DFT results

Calculations on Ag1 Cu1 S2 Si1 Te2 Zn1 (C2) with DFT (r2SCAN) yield an enthalpy of mixing ΔH_mix from the Fmm2 end members Cu₂ZnSiS₂Te₂ and Ag₂ZnSiS₂Te₂ of 4.741 meV/atom.